Formula & Space group & System & Theory & MLFF-predicted energy of ordering for MLFF-relaxed structures not relaxed in DFT [meV atom⁻¹] \\
\hline
Mg$_{3}$Na$_{2}$Pb$_{2}$ & Ibam & pair: Mg Na & a learned potential, in random cells that it relaxed and DFT didn't & 54 \\